Relaxed structures from a DFT study of Bi on Re's site at the I2 stacking fault on (0001) in Re (P63/mmc)

They can include metastable forms and reference structures, such as a clean host or a free molecule. Learned potentials proposed many of the starting structures, and made any amorphous part.

A guest at one site (BiRe143), relaxed in r2SCAN:
144
Lattice="8.2762 -4.7783 0 0 9.5565 0 -1.3794 -0.7964 26.7764" pbc="T T T"
Re 6.898 -3.981 2.206
Re 2.758 -1.593 2.209
Re 5.517 -1.594 2.233
Re 4.137 0.797 2.207
Re 6.896 0.796 2.204
Re 0 3.185 2.209
Re 2.758 3.184 2.207
Re 5.518 3.186 2.237
Re 1.378 5.575 2.233
Re 4.137 5.574 2.204
Re 0.001 7.964 2.206
Re 1.379 0.796 2.253
Re 4.138 -2.388 4.438
Re 6.903 -2.39 4.43
Re -0.004 -0.002 4.438
Re 2.768 -0.001 4.438
Re 5.521 0.005 4.434
Re 1.383 2.398 4.438
Re 4.138 2.389 4.432
Re 6.903 2.389 4.435
Re 0.001 4.778 4.438
Re 2.765 4.778 4.434
Re 5.521 4.784 4.435
Re 1.382 7.174 4.43
Re 5.52 -1.595 6.646
Re 1.379 0.796 6.639
Re 5.515 3.184 6.643
Re 1.378 5.578 6.646
Re 6.887 -3.981 6.701
Re 2.763 -1.603 6.7
Re 4.148 0.796 6.699
Re 6.895 0.797 6.659
Re -0.007 3.194 6.7
Re 2.764 3.194 6.699
Re 4.138 5.573 6.659
Re -0.004 7.954 6.701
Re -0.026 -0.015 8.79
Re 2.789 -0.015 8.789
Re 1.381 2.423 8.789
Re 4.175 -2.396 8.893
Re 6.92 -2.401 8.921
Re 5.547 -0.024 8.892
Re 4.12 2.379 8.915
Re 6.864 2.381 8.893
Re 0.013 4.814 8.893
Re 2.753 4.816 8.892
Re 5.494 4.753 8.893
Re 1.381 7.193 8.921
Re 6.768 -3.984 11.132
Re 2.818 -1.7 11.132
Re 4.263 0.796 11.128
Re -0.063 3.291 11.132
Re 2.821 3.294 11.128
Re -0.066 7.854 11.132
Re 5.525 -1.598 11.184
Bi 1.38 0.797 11.177
Re 6.897 0.794 11.154
Re 5.504 3.178 11.186
Re 1.378 5.584 11.184
Re 4.136 5.576 11.154
Re 5.48 -3.168 13.399
Re 4.093 -0.769 13.355
Re 6.864 -0.775 13.4
Re 5.555 1.609 13.4
Re 1.38 3.93 13.355
Re 4.171 4.006 13.4
Re 6.941 4.008 13.354
Re -0.004 6.33 13.399
Re 2.761 6.332 13.4
Re 1.377 -0.882 13.533
Re -0.075 1.634 13.533
Re 2.833 1.636 13.537
Re 4.13 -2.385 15.623
Re 6.886 -2.388 15.635
Re -0.005 -0.003 15.647
Re 5.505 -0.003 15.628
Re 4.142 2.392 15.633
Re 6.896 2.394 15.631
Re -0.001 4.77 15.623
Re 2.75 4.769 15.628
Re 5.521 4.775 15.631
Re 1.374 7.157 15.635
Re 2.755 -0.003 15.652
Re 1.375 2.388 15.652
Re 5.515 -3.189 17.869
Re 1.378 -0.801 17.869
Re 4.146 -0.801 17.881
Re 6.901 -0.792 17.868
Re -0.004 1.594 17.869
Re 2.762 1.594 17.87
Re 5.517 1.589 17.87
Re 1.379 3.992 17.881
Re 4.135 3.983 17.87
Re 6.889 3.977 17.879
Re -0.005 6.37 17.869
Re 2.765 6.373 17.868
Re 4.133 -2.391 20.09
Re 6.891 -2.389 20.083
Re -0.002 -0.001 20.093
Re 2.755 0 20.076
Re 5.514 -0.001 20.079
Re 1.378 2.386 20.076
Re 4.141 2.391 20.097
Re 6.896 2.387 20.079
Re -0.004 4.775 20.09
Re 2.756 4.775 20.079
Re 5.516 4.779 20.079
Re 1.376 7.162 20.083
Re 5.52 -3.184 22.318
Re 1.384 -0.796 22.321
Re 4.14 -0.793 22.315
Re 6.897 -0.797 22.32
Re 0.002 1.597 22.321
Re 2.759 1.593 22.321
Re 5.522 1.594 22.32
Re 1.384 3.982 22.315
Re 4.141 3.985 22.32
Re 6.897 3.982 22.316
Re 0.002 6.372 22.318
Re 2.758 6.371 22.32
Re 4.136 -2.391 24.525
Re 6.896 -2.391 24.545
Re -0.001 -0.001 24.524
Re 2.756 0 24.549
Re 5.515 -0.001 24.543
Re 1.378 2.387 24.549
Re 4.138 2.389 24.524
Re 6.896 2.388 24.549
Re -0.002 4.777 24.525
Re 2.756 4.777 24.543
Re 5.516 4.778 24.549
Re 1.377 7.167 24.545
Re 2.764 -3.18 26.765
Re 5.517 -3.181 26.769
Re -1.372 -0.792 26.76
Re 1.379 -0.792 26.76
Re 4.142 -0.796 26.767
Re 0.004 1.591 26.76
Re 2.766 1.597 26.767
Re 5.519 1.596 26.766
Re -1.372 3.984 26.765
Re 1.381 3.985 26.767
Re 4.142 3.981 26.766
Re 0.003 6.368 26.769

A guest at one site (BiRe143), relaxed in r2SCAN:
144
Lattice="8.2762 -4.7783 0 0 9.5565 0 -1.3794 -0.7964 26.7764" pbc="T T T"
Re 4.142 -2.389 0.006
Re 0.002 0.001 0.025
Re 4.138 2.389 0.007
Re 0.002 4.781 0.006
Re 6.888 -3.978 2.211
Re 2.754 -1.592 2.198
Re 5.516 -1.592 2.21
Re 1.387 0.801 2.209
Re 4.139 0.794 2.21
Re 6.893 0.795 2.21
Re -0.002 3.181 2.198
Re 2.757 3.188 2.21
Re 5.519 3.187 2.198
Re 1.38 5.573 2.21
Re 4.135 5.572 2.21
Re -0.002 7.954 2.211
Re 4.132 -2.382 4.43
Re 0.001 0.001 4.371
Re 5.52 0.002 4.446
Re 4.149 2.396 4.432
Re 0.003 4.769 4.43
Re 2.762 4.779 4.446
Re 6.896 -2.381 4.464
Re 2.768 0.001 4.464
Re 1.385 2.396 4.464
Re 6.896 2.385 4.465
Re 5.513 4.779 4.465
Re 1.386 7.162 4.464
Re 6.869 -3.964 6.562
Re 1.41 0.814 6.562
Re 0.002 7.931 6.562
Re 2.76 -1.592 6.705
Re 5.505 -1.587 6.675
Re 4.151 0.804 6.673
Re 6.899 0.782 6.673
Re 0.001 3.186 6.705
Re 2.772 3.192 6.673
Re 5.518 3.186 6.704
Re 1.378 5.561 6.675
Re 4.127 5.583 6.673
Re 4.118 -2.373 8.921
Re 6.84 -2.336 8.901
Bi 0.003 0.002 8.93
Re 2.838 0.027 8.901
Re 5.522 0.001 8.911
Re 6.885 2.313 8.899
Re 1.443 2.444 8.901
Re 4.165 2.405 8.92
Re 0.004 4.753 8.921
Re 2.762 4.782 8.911
Re 5.445 4.806 8.899
Re 1.397 7.092 8.901
Re 2.728 -1.573 11.145
Re 0.002 3.149 11.145
Re 5.547 3.203 11.145
Re 5.499 -1.582 11.164
Re 4.16 0.806 11.164
Re 6.896 0.773 11.164
Re 2.779 3.2 11.164
Re 1.379 5.553 11.164
Re 4.117 5.586 11.164
Re 6.826 -3.94 11.28
Re 1.453 0.839 11.28
Re 0 7.881 11.28
Re 5.505 -3.181 13.397
Re 1.394 -0.803 13.423
Re 4.134 -0.799 13.376
Re 6.904 -0.801 13.37
Re 0.001 1.609 13.423
Re 2.773 1.601 13.392
Re 5.518 1.599 13.377
Re 1.375 3.98 13.376
Re 4.144 3.979 13.377
Re 6.884 3.975 13.413
Re -0.002 6.357 13.397
Re 2.758 6.379 13.37
Re 6.892 -2.387 15.643
Re -0.002 -0.001 15.648
Re 2.759 0.002 15.641
Re 5.516 -0.001 15.64
Re 1.381 2.388 15.641
Re 6.896 2.388 15.641
Re 2.757 4.777 15.64
Re 5.516 4.778 15.641
Re 1.379 7.162 15.643
Re 4.132 -2.389 15.655
Re 4.138 2.389 15.655
Re -0.003 4.773 15.655
Re 5.519 -3.187 17.845
Re 1.381 -0.797 17.847
Re 4.142 -0.797 17.847
Re 0 1.594 17.847
Re 5.515 1.591 17.846
Re 1.381 3.985 17.847
Re 4.136 3.981 17.846
Re -0.001 6.374 17.845
Re 6.897 -0.795 17.86
Re 2.756 1.591 17.864
Re 6.896 3.981 17.867
Re 2.761 6.371 17.86
Re 4.137 -2.39 20.085
Re 6.894 -2.393 20.087
Re 0 0 20.081
Re 2.755 -0.004 20.088
Re 5.512 0 20.089
Re 1.374 2.388 20.088
Re 4.139 2.39 20.083
Re 6.894 2.385 20.088
Re -0.002 4.777 20.085
Re 2.756 4.773 20.089
Re 5.512 4.778 20.088
Re 1.374 7.167 20.087
Re 5.518 -3.187 22.318
Re 1.379 -0.795 22.32
Re 4.139 -0.797 22.313
Re 6.898 -0.797 22.293
Re 0.001 1.592 22.32
Re 2.758 1.592 22.294
Re 5.517 1.594 22.319
Re 1.38 3.983 22.313
Re 4.139 3.981 22.319
Re 6.896 3.982 22.289
Re -0.001 6.372 22.318
Re 2.759 6.373 22.293
Re 4.132 -2.394 24.537
Re 6.894 -2.386 24.54
Re -0.007 -0.004 24.534
Re 2.755 0 24.534
Re 5.516 -0.004 24.535
Re 1.378 2.386 24.534
Re 4.13 2.384 24.543
Re 6.893 2.391 24.531
Re -0.007 4.775 24.537
Re 2.755 4.779 24.535
Re 5.517 4.774 24.531
Re 1.38 7.163 24.54
Re 5.519 -3.184 26.752
Re 1.382 -0.796 26.752
Re 4.141 -0.795 26.756
Re 0.001 1.595 26.752
Re 5.518 1.594 26.752
Re 1.382 3.983 26.756
Re 4.14 3.982 26.752
Re 0.003 6.372 26.752

A guest at one site (BiRe143), relaxed in r2SCAN:
144
Lattice="8.2762 -4.7783 0 0 9.5565 0 -1.3794 -0.7964 26.7764" pbc="T T T"
Re 6.886 -3.986 2.236
Re 2.761 -1.6 2.236
Re 5.524 -1.599 2.214
Re 1.377 0.795 2.159
Re 4.143 0.792 2.236
Re 6.894 0.795 2.22
Re -0.005 3.191 2.236
Re 2.758 3.191 2.236
Re 5.506 3.179 2.214
Re 1.377 5.583 2.214
Re 4.135 5.573 2.22
Re -0.009 7.957 2.236
Re -0.034 -0.02 4.33
Re 2.792 -0.018 4.332
Re 1.38 2.427 4.332
Re 4.154 -2.398 4.44
Re 5.535 -0.008 4.441
Re 6.882 2.379 4.44
Re 0 4.796 4.44
Re 2.761 4.797 4.441
Re 5.502 4.77 4.44
Re 6.9 -2.39 4.471
Re 4.137 2.389 4.47
Re 1.38 7.171 4.471
Re 6.816 -4.009 6.692
Re 2.82 -1.648 6.692
Re 5.546 -1.611 6.698
Bi 1.378 0.796 6.662
Re 4.215 0.768 6.692
Re 6.896 0.795 6.693
Re 5.486 3.167 6.698
Re -0.017 3.266 6.692
Re 2.773 3.266 6.692
Re 1.378 5.609 6.698
Re 4.136 5.575 6.693
Re -0.064 7.907 6.692
Re 4.149 -2.393 8.92
Re 6.906 -2.392 8.901
Re 5.53 -0.004 8.921
Re 4.135 2.387 8.902
Re 6.89 2.385 8.921
Re 0.003 4.79 8.92
Re 2.761 4.791 8.921
Re 5.51 4.775 8.921
Re 1.381 7.177 8.901
Re -0.025 -0.015 9.014
Re 2.787 -0.013 9.014
Re 1.382 2.42 9.014
Re 6.895 -3.988 11.154
Re 2.763 -1.592 11.154
Re 5.534 -1.602 11.168
Re 1.38 0.797 11.233
Re 4.14 0.792 11.154
Re 6.897 0.797 11.168
Re 0.003 3.188 11.154
Re 2.756 3.189 11.154
Re 5.501 3.176 11.167
Re 1.379 5.594 11.168
Re 4.139 5.575 11.168
Re -0.006 7.965 11.154
Re 5.514 -3.186 13.397
Re 1.379 -0.804 13.397
Re 4.14 -0.797 13.385
Re 6.896 -0.793 13.396
Re -0.007 1.596 13.397
Re 2.767 1.598 13.4
Re 5.521 1.593 13.396
Re 1.38 3.984 13.385
Re 4.14 3.985 13.396
Re 6.895 3.981 13.385
Re -0.002 6.368 13.397
Re 2.761 6.368 13.396
Re 4.135 -2.39 15.636
Re 6.891 -2.387 15.637
Re -0.001 -0.001 15.635
Re 2.757 0 15.629
Re 5.514 -0.002 15.632
Re 1.378 2.387 15.629
Re 4.141 2.391 15.643
Re 6.896 2.389 15.631
Re -0.002 4.776 15.636
Re 2.755 4.776 15.632
Re 5.517 4.778 15.631
Re 1.378 7.162 15.637
Re 5.519 -3.185 17.846
Re 1.382 -0.796 17.849
Re 6.899 -0.796 17.849
Re 0.002 1.594 17.849
Re 2.76 1.594 17.85
Re 5.521 1.593 17.848
Re 4.14 3.984 17.848
Re 0.002 6.372 17.846
Re 2.76 6.372 17.849
Re 4.14 -0.794 17.851
Re 1.383 3.982 17.851
Re 6.898 3.982 17.853
Re 4.139 -2.391 20.075
Re 6.897 -2.39 20.087
Re 0 0 20.071
Re 2.758 -0.001 20.087
Re 5.516 -0.001 20.083
Re 1.378 2.389 20.087
Re 4.137 2.389 20.074
Re 6.895 2.388 20.088
Re -0.001 4.78 20.075
Re 2.757 4.778 20.083
Re 5.516 4.777 20.088
Re 1.378 7.168 20.087
Re 5.517 -3.183 22.307
Re 1.38 -0.793 22.297
Re 4.141 -0.796 22.301
Re 6.901 -0.795 22.3
Re 0.003 1.592 22.297
Re 2.764 1.596 22.303
Re 5.518 1.595 22.302
Re 1.381 3.985 22.301
Re 4.14 3.982 22.302
Re 6.901 3.984 22.294
Re 0.003 6.369 22.307
Re 2.763 6.374 22.3
Re 6.893 -2.39 24.532
Re 2.757 0 24.531
Re 5.515 -0.003 24.532
Re 1.378 2.387 24.531
Re 6.894 2.387 24.531
Re 2.755 4.777 24.532
Re 5.514 4.777 24.531
Re 1.377 7.165 24.532
Re 4.134 -2.39 24.55
Re -0.003 -0.002 24.565
Re 4.137 2.389 24.55
Re -0.003 4.775 24.55
Re 5.521 -3.185 26.741
Re 2.759 1.593 26.745
Re 0.002 6.374 26.741
Re 1.387 -0.798 26.755
Re 4.142 -0.794 26.751
Re 6.897 -0.795 26.754
Re 0.003 1.601 26.755
Re 5.519 1.592 26.751
Re 1.383 3.984 26.751
Re 4.139 3.984 26.751
Re 6.894 3.98 26.756
Re 2.76 6.37 26.754

A guest at one site (BiRe143), relaxed in r2SCAN:
144
Lattice="8.2762 -4.7783 0 0 9.5565 0 -1.3794 -0.7964 26.7764" pbc="T T T"
Re 6.903 -2.39 0.012
Re 4.136 2.388 0.009
Re 1.381 7.173 0.012
Re 6.816 -4.015 2.23
Re 2.821 -1.644 2.23
Re 5.546 -1.612 2.225
Bi 1.377 0.795 2.216
Re 4.212 0.763 2.231
Re 6.896 0.793 2.229
Re 5.484 3.166 2.225
Re -0.013 3.265 2.23
Re 2.767 3.266 2.231
Re 1.377 5.609 2.225
Re 4.135 5.575 2.229
Re -0.069 7.911 2.23
Re 6.902 -2.391 4.441
Re 4.138 2.389 4.443
Re 1.38 7.173 4.441
Re 4.154 -2.396 4.468
Re 5.533 -0.008 4.468
Re 6.884 2.382 4.468
Re 0.002 4.795 4.468
Re 2.759 4.796 4.468
Re 5.504 4.771 4.468
Re -0.028 -0.016 4.571
Re 2.788 -0.014 4.571
Re 1.382 2.421 4.571
Re 6.889 -3.988 6.68
Re 2.764 -1.598 6.68
Re 5.527 -1.599 6.707
Re 4.144 0.791 6.681
Re 6.897 0.796 6.699
Re -0.002 3.193 6.68
Re 2.757 3.193 6.681
Re 5.504 3.178 6.706
Re 1.379 5.586 6.707
Re 4.138 5.575 6.699
Re -0.009 7.96 6.68
Re 1.378 0.796 6.767
Re 4.141 -2.389 8.925
Re 6.903 -2.389 8.931
Re -0.005 -0.003 8.925
Re 2.768 -0.003 8.926
Re 5.521 0.001 8.924
Re 1.382 2.398 8.926
Re 4.138 2.389 8.932
Re 6.899 2.389 8.925
Re 0.001 4.781 8.925
Re 2.761 4.781 8.924
Re 5.518 4.78 8.925
Re 1.382 7.173 8.931
Re 1.38 0.797 11.139
Re 6.894 -3.983 11.169
Re 2.76 -1.594 11.171
Re 5.517 -1.591 11.151
Re 4.141 0.797 11.169
Re 6.897 0.796 11.166
Re 0 3.187 11.171
Re 2.761 3.187 11.169
Re 5.519 3.186 11.151
Re 1.38 5.573 11.151
Re 4.137 5.575 11.166
Re -0.002 7.962 11.169
Re 5.517 -3.184 13.377
Re 1.379 -0.793 13.381
Re 4.14 -0.795 13.382
Re 6.896 -0.799 13.382
Re 0.003 1.591 13.381
Re 2.759 1.593 13.382
Re 5.519 1.595 13.38
Re 1.381 3.983 13.382
Re 4.141 3.982 13.38
Re 6.895 3.981 13.384
Re 0.001 6.37 13.377
Re 2.756 6.371 13.382
Re 4.138 -2.391 15.626
Re 6.898 -2.391 15.63
Re -0.001 -0.001 15.624
Re 2.757 -0.002 15.633
Re 5.516 0 15.629
Re 1.377 2.389 15.633
Re 4.135 2.387 15.625
Re 6.896 2.388 15.632
Re -0.002 4.779 15.626
Re 2.758 4.777 15.629
Re 5.516 4.778 15.632
Re 1.378 7.169 15.63
Re 5.518 -3.183 17.843
Re 1.38 -0.793 17.834
Re 4.141 -0.796 17.837
Re 6.9 -0.795 17.835
Re 0.003 1.592 17.834
Re 2.762 1.595 17.841
Re 5.519 1.594 17.838
Re 1.381 3.984 17.837
Re 4.139 3.983 17.838
Re 6.899 3.983 17.83
Re 0.002 6.37 17.843
Re 2.761 6.373 17.835
Re 4.135 -2.39 20.084
Re 6.895 -2.39 20.072
Re -0.001 -0.001 20.101
Re 2.758 0 20.072
Re 5.516 -0.001 20.073
Re 1.379 2.389 20.072
Re 4.137 2.389 20.084
Re 6.895 2.388 20.072
Re -0.002 4.776 20.084
Re 2.757 4.778 20.073
Re 5.516 4.777 20.072
Re 1.377 7.166 20.072
Re 5.52 -3.185 22.279
Re 1.386 -0.798 22.293
Re 4.141 -0.795 22.291
Re 6.897 -0.795 22.293
Re 0.002 1.599 22.293
Re 2.76 1.594 22.283
Re 5.519 1.593 22.291
Re 1.382 3.984 22.291
Re 4.139 3.984 22.291
Re 6.894 3.98 22.296
Re 0.002 6.373 22.279
Re 2.76 6.371 22.293
Re 4.145 -2.396 24.532
Re 6.892 -2.385 24.548
Re -0.002 -0.001 24.478
Re 2.762 -0.005 24.549
Re 5.515 -0.002 24.532
Re 1.377 2.394 24.549
Re 4.125 2.382 24.533
Re 6.887 2.383 24.549
Re -0.003 4.788 24.532
Re 2.755 4.777 24.532
Re 5.508 4.773 24.549
Re 1.381 7.161 24.548
Re 6.864 3.963 26.649
Re 1.413 -0.813 26.65
Re 0.002 1.63 26.65
Re 4.156 -0.804 26.756
Re 6.897 -0.78 26.754
Re 5.505 1.583 26.756
Re 1.382 4.001 26.756
Re 4.123 3.976 26.756
Re 2.773 6.363 26.754

A guest at one site (BiRe143), relaxed in r2SCAN:
144
Lattice="8.2762 -4.7783 0 0 9.5565 0 -1.3794 -0.7964 26.7764" pbc="T T T"
Re 4.111 -2.37 -0.002
Bi 0.002 0.001 0.005
Re 4.172 2.409 -0.002
Re 0.003 4.746 -0.002
Re 2.752 -1.591 2.207
Re 5.503 -1.584 2.242
Re 4.153 0.802 2.24
Re 6.895 0.778 2.24
Re -0.002 3.179 2.207
Re 2.771 3.196 2.24
Re 5.519 3.187 2.211
Re 1.38 5.558 2.242
Re 4.122 5.582 2.24
Re 6.864 -3.965 2.348
Re 1.414 0.816 2.349
Re -0.002 7.926 2.348
Re 2.767 0.005 4.45
Re 1.388 2.394 4.45
Re 4.13 -2.383 4.464
Re 6.894 -2.383 4.451
Re 0 0 4.515
Re 5.52 0.001 4.466
Re 4.15 2.396 4.462
Re 6.898 2.383 4.45
Re 0.002 4.768 4.464
Re 2.761 4.78 4.466
Re 5.513 4.782 4.45
Re 1.383 7.162 4.451
Re 6.892 -3.98 6.704
Re 2.758 -1.593 6.72
Re 5.516 -1.592 6.705
Re 1.383 0.798 6.701
Re 4.138 0.796 6.707
Re 6.896 0.795 6.706
Re -0.001 3.185 6.72
Re 2.759 3.186 6.707
Re 5.516 3.185 6.716
Re 1.379 5.573 6.705
Re 4.137 5.575 6.706
Re 0 7.959 6.704
Re 4.141 -2.389 8.909
Re 6.899 -2.386 8.915
Re 0.001 0.001 8.894
Re 2.761 0.001 8.915
Re 5.519 0.001 8.915
Re 1.381 2.391 8.915
Re 4.138 2.389 8.908
Re 6.897 2.39 8.915
Re 0.002 4.781 8.909
Re 2.76 4.779 8.915
Re 5.519 4.777 8.915
Re 1.383 7.167 8.915
Re 6.898 -3.982 11.167
Re 2.76 -1.592 11.159
Re 5.517 -1.595 11.166
Re 1.38 0.796 11.17
Re 4.138 0.795 11.164
Re 6.896 0.797 11.166
Re 0.001 3.186 11.159
Re 2.757 3.186 11.164
Re 5.513 3.183 11.159
Re 1.377 5.576 11.166
Re 4.138 5.574 11.166
Re 0 7.965 11.167
Re 5.519 -3.189 13.384
Re 1.379 -0.796 13.384
Re 4.138 -0.797 13.381
Re 6.897 -0.798 13.371
Re 0 1.592 13.384
Re 2.759 1.593 13.373
Re 5.518 1.593 13.384
Re 1.379 3.982 13.381
Re 4.139 3.982 13.384
Re 6.894 3.98 13.365
Re -0.003 6.374 13.384
Re 2.757 6.372 13.371
Re 4.135 -2.392 15.62
Re 6.894 -2.387 15.623
Re -0.005 -0.003 15.614
Re 2.755 0 15.62
Re 5.516 -0.002 15.62
Re 1.377 2.386 15.62
Re 4.131 2.385 15.623
Re 6.894 2.391 15.616
Re -0.004 4.777 15.62
Re 2.756 4.778 15.62
Re 5.518 4.775 15.616
Re 1.379 7.164 15.623
Re 5.519 -3.184 17.832
Re 1.381 -0.796 17.832
Re 4.14 -0.796 17.835
Re 0.001 1.594 17.832
Re 5.517 1.593 17.832
Re 1.38 3.983 17.835
Re 4.138 3.981 17.832
Re 0.002 6.372 17.832
Re 6.898 -0.795 17.854
Re 2.758 1.592 17.854
Re 6.897 3.982 17.874
Re 2.761 6.371 17.854
Re 4.137 -2.389 20.064
Re 6.894 -2.394 20.055
Re 0.006 0.004 20.067
Re 2.758 -0.003 20.063
Re 5.514 -0.001 20.063
Re 1.377 2.39 20.063
Re 4.139 2.39 20.057
Re 6.895 2.381 20.065
Re 0 4.777 20.064
Re 2.756 4.776 20.063
Re 5.51 4.78 20.065
Re 1.374 7.168 20.055
Re 6.897 3.982 22.231
Re 5.514 -3.18 22.319
Re 1.387 -0.791 22.319
Re 4.14 -0.796 22.301
Re 6.897 -0.808 22.289
Re 0.008 1.597 22.319
Re 2.771 1.6 22.29
Re 5.519 1.586 22.319
Re 1.381 3.983 22.301
Re 4.134 3.987 22.319
Re 0.003 6.366 22.319
Re 2.749 6.377 22.289
Re 0.028 0.016 24.427
Re 6.894 2.356 24.427
Re 5.488 4.792 24.427
Re 4.122 -2.383 24.526
Re 2.771 0.007 24.528
Re 5.516 -0.018 24.529
Re 1.392 2.397 24.528
Re -0.003 4.761 24.526
Re 2.742 4.786 24.529
Re 6.895 -2.394 24.558
Re 4.137 2.389 24.554
Re 1.374 7.168 24.558
Re 5.455 -3.134 26.765
Re 1.459 -0.762 26.766
Re 4.142 -0.797 26.767
Re 5.51 1.513 26.765
Re 0.069 1.645 26.766
Re 1.381 3.986 26.767
Re 4.065 4.016 26.765
Re 0.013 6.292 26.765
